With DFT (PBEsol), we obtain for the densely packed step exposing a triangular microfacet (step B) on the (111) facet of CoSi2 (cubic fluorite, unreconstructed, terrace termination: full Si-Co-Si layer, step height: one layer, vicinal plane: (553), terrace width: 14.1 Å, edge: lowest in PBEsol energy at midpoint μ, least coordinated edge atom: Co (CN 6), edge composition: stoichiometric) a decrease in step formation energy per step period upon structural relaxation of 27 meV, a broken-bond count per step-edge repeat length (terrace contribution subtracted, neighbour cut-off 2.76 Å) of 1.33, a translational period parallel to the ledge of 3.76 angstrom and a step height of 3.07 angstrom.